DFT results

Calculations on GaBi [No. 225] with r2SCAN+rVV10 yield an enthalpy of formation of 0.14 eV per atom.

Calculations on orthorhombic RbFeO2 with r2SCAN+U yield a computed VBM–CBM gap of 3.66 eV.

Calculations on SrCo6S8 [R-3] with r2SCAN yield an EFG tensor eigenvalue V_zz for Sr of -6.76 ×10²¹ V/m², an EFG asymmetry parameter η at the Sr site of 0.03, a magnitude of the Sr quadrupole coupling constant of 49.9 MHz, a highest Sr NQR frequency of 8.31 MHz, an EFG tensor eigenvalue V_zz for Co of -3.03 ×10²¹ V/m² and an EFG asymmetry parameter η at the Co site of 0.19.

With r2SCAN, we obtain for Rb6UMo4O18 [No. 15] an EFG tensor eigenvalue V_zz for U of 81.7 ×10²¹ V/m² and an EFG asymmetry parameter η at the U site of 0.09.

With r2SCAN, we obtain for Y2ScAl [No. 44] an interband imaginary permittivity ε″ at 0.5 eV of 57, an interband imaginary permittivity ε″ at 0.75 eV of 37, an interband imaginary permittivity ε″ at 1 eV of 29, an interband imaginary permittivity ε″ at 1.25 eV of 22, an interband imaginary permittivity ε″ at 1.5 eV of 22 and an interband imaginary permittivity ε″ at 2 eV of 18.

Calculations on CaPd6Sb [No. 123] with r2SCAN yield a CIELAB lightness of 81, a color coordinate a* of 0.00, a colour coordinate b* of 3 and a C* of 3.

Calculations on SrCuAu2 [No. 166] with r2SCAN yield an intensity reflection coefficient at 450 nm of 48 %, an intensity reflection coefficient at 550 nm of 53 %, an intensity reflection coefficient at 633 nm of 65 % and an intensity reflection coefficient at 650 nm of 67 %.

With r2SCAN, we obtain for Rb2PoTe3O12 [No. 166] a computed smallest valence-to-conduction band separation at the same k-point of 2.43 eV and a computed band gap with SOC of 2.25 eV.